PBEsol gives ZrPdSn (F4̄3m) a calculated minimum direct band gap of 1.033 eV.